First-principles data

compound  system  theory  alloy formation energy referenced to the corresponding SnPtSe4 and SnPtS4 sheets [meV atom⁻¹]
Pt1 S3 Se1 Sn1  two-dimensional crystal  DFT (PBEsol)  -1.737